First-principles data

| Crystal | Symmetry | Theory | Formation energy [eV/atom] | expt. |
|---|---|---|---|---|
| W5MoC6 | P-62m | r²SCAN | -0.17 | - |
| delafossite YCuO2 | R-3m | GGA-PBEsol | -2.41 | - |
| CsCoCl3 | P63/mmc | r2SCAN+U+rVV10 | -1.62 | - |
| EuB6 | Pm-3m | GGA-PBE | -0.49 | - |
| La2IrO6 | P2/c | r²SCAN | -2.43 | - |
| Fe5O6F2 | C2 | r2SCAN+U | -1.79 | - |
| Lu4Ni2B3C4 | I4/mmm | r²SCAN | -0.65 | - |
| KBiS2 | R-3m | HSEsol | -0.85 | - |
| Na2RhP | P4/nmm | r²SCAN | -0.51 | - |
| rhombohedral P | - | r2SCAN+rVV10 | 0.05 | P (red, triclinic): formation enthalpy -17.6 kJ/mol (298 K) |
| CsAu | P63/mmc | GGA-PBE | -0.27 | - |
| CaBi2SeS3 | R3m | HSE06+D3 | -0.98 | - |
| LiRhH | P4/mmm | r²SCAN | -0.23 | - |
| HfIr | I-43m | r²SCAN | -0.94 | HfIr (phase not stated): formation enthalpy -196.1 kJ/mol (crystal structure not reported) |
| YbSbO4 | Cmmm | HSE06 | -2.24 | - |
| Co4Ni5H | I4/mmm | r²SCAN | 0.01 | - |
| OsReAsS3 | P21 | r2SCAN+rVV10 | -0.46 | - |
| Ba3SrNb2O9 | P321 | r²SCAN | -3.18 | - |
| Na2GeO3 | Cmc21 | r2SCANh | -1.95 | - |
| KMgAs | P63/mmc | GGA-PBE | -0.56 | - |
| CsHSe | R3m | r2SCAN+rVV10 | -0.85 | CsHSe (Pm-3m): formation enthalpy -36.7 kcal/mol (298 K) |
| KBeAs | P63/mmc | r²SCAN | -0.54 | - |
| Fr3SnBr5 | P4/mmm | r2SCAN+rVV10 | -1.59 | - |
| Mg4Ti4B6O5 | R-3m | GGA-PBE | -1.89 | - |